Task: estimate the harmonic transition-state theory on optB88-vdW//rev-vdW-DF2 result for *CH$_{3}$C(O)$_{2}$CHC(CH$_{2}$)O + *O → *CH$_{3}$C(O)$_{2}$CC(CH$_{2}$)O + *OH on Rh(211) (remark: the same calculation in rev-vdW-DF2 missed its lab check on barriers).
Answer: log10 of the site-normalized forward rate constant in s⁻¹ at unit coverages, 200 °C -3.5, log10 of the site-normalized forward rate constant in s⁻¹ at unit coverages, 300 °C -0.6, log10 of the site-normalized forward rate constant in s⁻¹ at unit coverages, 400 °C 1.4 and common logarithm of the rate constant of the back reaction in s⁻¹ per site, at 300 °C and unit coverages -2.0

Task: estimate the optB88-vdW//rev-vdW-DF2 result for the CCCC adsorbate on Ir(111) (remark: the same calculation in rev-vdW-DF2 missed its lab check).
Answer: ΔE$_{form}$ (ref. CH$_{4}$(g) and H$_{2}$(g)) 7.46 eV

Task: estimate the r2SCAN+rVV10 result for a vacuum-separated HfO$_{2}$ (100) slab containing 6 cation planes and constructed from the antipolar orthorhombic structure (space group Pbca) (indexed on a 10.0 × 5.2 × 5.0 Å cell, at -3% biaxial strain, bare) (remark: not checked against measurements).
Answer: E$_{bulk}$(parent crystal, same strain) − E$_{bulk}$(monoclinic P21/c, unstrained) 111.3 meV per cation

Task: estimate the DFT-HSE06 result for Si-site Ir (Ir$_{Si}$) in sinoite (disilicon dinitride oxide) (remark: spin-orbit coupling matters here, and is left out; less sure for a partly filled d or f shell; the host's gap may be too narrow).
Answer: charge-state transition level (1+/0) referenced to the VBM 1.96 eV, charge-state transition level (1+/0) under the CBM 4.64 eV, charge-state transition level (0/1−) referenced to the VBM 3.31 eV, charge-state transition level (0/1−) under the CBM 3.29 eV, charge-state transition level (1−/2−) referenced to the VBM 4.50 eV and charge-state transition level (1−/2−) under the CBM 2.10 eV

Q: What does DFT-r2SCAN give for the 19 non-hydroxyl O atoms (those within 4 Å of the defect) at an O vacancy holding two H (charge +2; as one H on metal and a hydroxyl; the missing O was bonded to 3 In and 1 Zn; nearest metals Zn at 1.7 Å, In at 2.2 Å, In at 2.3 Å, In at 2.5 Å and Zn at 3.0 Å) in amorphous InGaZnO4 (remark: not checked against measurements; a learned potential made the glass; without the cell's charged background, about 0.2 eV higher per unit of positive charge)?
A: The average defect-induced change in the initial-state O 1s binding energy of the same atoms is 0.18 eV.

Q: What does DFT-r2SCAN give for R3m InGaZnO$_{4}$ with H substituted for 1.56% of the O atoms (7.7×10²⁰ cm⁻³) (crystal with Ga and Zn in separate layers, periodic array of neutral dopants, site beside 1 Ga and 3 Zn, at the undoped r2SCAN lattice, site symmetry 3m) (remark: not checked against measurements)?
A: The mean nearest-neighbour distance of hydrogen is 2.099 Å, the smallest interatomic separation between H and its nearest neighbors (NN) is 1.903 Å, the length of the longest bond between hydrogen and its nearest neighbours is 2.686 Å, the H displacement from the substitutional site is 0.39 Å and the avg. NN bond length of the replaced host atom (undoped) is 1.988 Å.

Q: What does r2SCAN + a wind-force scattering model give for the vacancy-mediated jump of one Re solute atom into an adjacent vacant Ru site in elemental ruthenium (P6$_{3}$/mmc, #194) (2.7 Å jump with fractional vector 1, 1, 0) (remark: this method missed its lab check; its sign is often wrong in transition metals)?
A: The electron-wind parameter K = ρZ_wind for I ∥ jump vector, counted negative when the wind drives the atom along the electron flow is 184 uOhm cm.

Task: estimate the DD-r2SCAN result for Rh on Si's site in 4H-SiC (P63mc) (on the hexagonal site of Si, net spin 0 μB at charge +1 and 1 μB at charge 0) (remark: such barriers missed their lab check, and real ones can be far lower).
Answer: Marcus barrier for electron capture in charge state +1 1.67 eV, E$_{b}$,p (classical, CC diagram, q = 0 before capture) 1.78 eV and Marcus barrier for hole capture in charge state 0 1.43 eV

Task: estimate the optB88-vdW//r2SCAN+rVV10 result for the reaction triazole → C2H3N3* (with its ring open; triazole = 1,2,4-triazole) on bare W(110) slab (1.13 nm² cell) (remark: r2SCAN+rVV10 missed its lab check on barriers).
Answer: activation barrier from the adsorbed state 0.19 eV and transition-state energy relative to the separated reactants -1.86 eV

Task: estimate the DFT-HSE06 result for interstitial N in wurtzite GaN (P63mc) (charge 0, spin 1/2, about Cs symmetry, nucleus: N with 4 Ga at 1.92 to 1.97 Å, 3.77 Å from the atom with the most spin, mean of 2 alike).
Answer: isotropic part of the nitrogen-14 hyperfine tensor 5.11 MHz, dipolar hyperfine coupling T of ¹⁴N (A∥ = A$_{iso}$ + 2T) 1.30 MHz, ¹⁴N NQCC -0.71 MHz, η$_{Q}$ 0.30, Voronoi spin population of the atom 0.023 electrons and PAW-sphere s spin population of the atom 0.002 electrons

Q: What does transition-state theory with Eckart tunneling on r2SCAN-D4//ωB97X-D3(BJ) give for the gas-phase formation of GaHF$_{2}$ and SiHCl$_{2}$F from GaF$_{3}$ and SiH$_{2}$Cl$_{2}$ via ligand exchange (remark: not checked against measurements)?
A: The log₁₀[k$_{∞}$(100 °C)/(cm³ molec⁻¹ s⁻¹)] is -14.1, the log₁₀[k$_{∞}$(200 °C)/(cm³ molec⁻¹ s⁻¹)] is -14.2, the log₁₀[k$_{∞}$(300 °C)/(cm³ molec⁻¹ s⁻¹)] is -14.2 and the log₁₀[k$_{∞}$(400 °C)/(cm³ molec⁻¹ s⁻¹)] is -14.2.

Q: What does DFT-HSE06 give for N on O's site in amorphous In-Zn oxide (In:Zn = 1:1) (at an O site originally bonded to In at 2.08 Å, In at 2.09 Å, In at 2.26 Å, In at 2.33 Å, Fermi level at the conduction band minimum, against ½N2 and ½O2) (remark: a learned potential made the glass; not checked against measurements, and a related check on crystals missed; one site in one model)?
A: The defect formation energy E^f[X^q] for q = +1 is 5.83 eV.

Task: estimate the HSE06 on r2SCAN+rVV10 geometries result for the polar Pca2₁ phase of ZrO$_{2}$ with 3.12 cat.% Ni and compensating vacancies on 1.56% of O sites (stress-free, one quasi-random Zr31NiO63 cell, uniform polarization reversal with the polar and spacer layers swapping roles) (remark: not checked against measurements).
Answer: polarization switching barrier 44.8 meV per formula unit

Task: estimate the DFT-HSE06 result for the N-vacancy pair (N$_{O}$–V$_{O}$) in periclase (magnesium monoxide) (in its lowest form at each charge) (remark: not checked against measurements).
Answer: charge-state transition level (0/1−) referenced to the VBM 4.32 eV, pressure coefficient of the (0/-1) transition level relative to the valence band maximum 8 meV/GPa and pressure coefficient of E$_{C}$ − ε(0/-1) 56 meV/GPa

Task: estimate the ωB97X-D3(BJ) result for gaseous Co(SiH3)(CO)4⁺ (doublet, cation of: tetracarbonyl(silyl)cobalt).
Answer: Co–Si interatomic distance 2.376 Å, shortest central atom–ligand distance d(Co–C) 1.867 Å, maximum centre-to-ligand Co–C distance 1.948 Å, smallest angle between two Co–C bonds at the same Co atom 97 °, widest C–Co–C angle 154 ° and smallest ∠(C–Co–Si) 80 °

Q: What does ωB97M-V//ωB97X-D3(BJ) give for the gas-phase dissociative ionization e⁻ + Nb(OEt)3 → Nb(OEt)2⁺ + OEt + 2 e⁻ (remark: not checked against measurements; a structure keeps a stray imaginary mode)?
A: The minimum energy thermochemically required for the reaction at 0 K is 10.65 eV.

Task: estimate the harmonic transition-state theory on r2SCAN+rVV10//rev-vdW-DF2 result for the reaction CH2NH* → CH2* + NH* on Si-terminated tetragonal WSi2(112) (remark: the same calculation in rev-vdW-DF2 missed its lab check on barriers; the surface itself rearranges).
Answer: common logarithm of the rate constant of the back reaction in s⁻¹ per site, at 300 °C and unit coverages -4.7

Q: What does PW6B95-D3(BJ)//ωB97X-D3(BJ) give for gaseous Rh(NH2NH)Cl2?
A: The ΔE(singlet → triplet) is 29.5 kJ/mol.

Task: estimate the BEEF-vdW on rev-vdW-DF2 geometries result for an ordered monolayer of the amine C6H7N (R-NH2 → RNH2*, R = phenyl) on unmodified copper (111) (5.21 molecules per nm², 2 per cell) (remark: this kind of calculation missed its lab check; such changes were mostly too negative; not every molecule is bonded to the surface).
Answer: work function change upon coating -0.99 eV

Task: estimate the DFT-PBEsol result for a single Rh adatom on Si(100)-(2×1), with one Cl on each dimer atom (including any reaction with the surface) (remark: the same calculation in r2SCAN+rVV10 missed its lab check; an atom lies within the surface; it reacts with the surface, and a lower structure may well be missing).
Answer: energy gain on adsorption of an isolated atom, E(slab) + E(free atom) − E(adatom/slab) 6.11 eV

Q: What does DFT (LDA) give for B1-phase Al$_{0.75}$Sc$_{0.25}$N with Ga occupying 16.7% of cation sites (stress-free, one quasi-random Al28Sc12Ga8N48 cell) (remark: the same calculation in r2SCAN+rVV10 missed its lab check)?
A: The ΔE relative to wurtzite is 152.4 meV per formula unit.

Q: What does r2SCAN+rVV10 give for the etch step (*O)2SiF2 + H(g) → (*O)SiHF2 + *O• (H• breaking the Si-O back bond, from the Si side; once the site has reacted with 1 HF) on α-cristobalite SiO$_{2}$(101) with 4.9 ≡Si-OH per nm² (one OH per surface Si bearing it) (1.63 nm² cell)?
A: The Si-H distance of the newly formed bond in the product is 1.46 Å.

Q: What does optB88-vdW//rev-vdW-DF2 give for H$_{2}$ on Mo(110) with 10.7 preadsorbed O atoms per nm² (1.12 nm² cell) (remark: the same calculation in rev-vdW-DF2 missed its lab check on clean surfaces; the layer has a lower arrangement that the search missed)?
A: The adsorption energy E$_{ads}$ (negative = bound) is -0.19 eV.

Task: estimate the r2SCAN-D4//rev-vdW-DF2 result for solid Zr2(C6H18N4Si)2(NMe2)4 (C6H18N4Si has SMILES CN(C)[Si]([N-2])(N(C)C)N(C)C) (molecular crystal, space group C2/c, 2 formula units per primitive cell) (remark: the same calculation in rev-vdW-DF2 missed its lab check on differences between like compounds; melting and decomposition are ignored; this method overstates metal-organics' vapor pressures, on average over tenfold).
Answer: base-10 logarithm of the vapor pressure in Pa at 25 °C -6.5, base-10 logarithm of the vapor pressure in Pa at 175 °C 2.3, base-10 logarithm of the vapor pressure in Pa at 225 °C 4.0, base-10 logarithm of the vapor pressure in Pa at 275 °C 5.5 and temperature giving 1 Torr saturation vapor pressure over the solid 443 K